DFT results

At the HISS level, monoclinic AsGeLa<sub>4</sub>S<sub>2</sub> (P2/m) shows a density of states N(E) averaged over approximately E<sub>F</sub> ± 0.4 eV of 0.213 states/eV per atom.
According to PBEsol, the neutral aluminum vacancy (site 1 of 3) in tetragonal AgAl<sub>6</sub> (I4/mmm) (35-atom host supercell) (remark: doubtful) has a density of states N(E) averaged over approximately E<sub>F</sub> ± 0.4 eV of 0.330 states/eV per atom.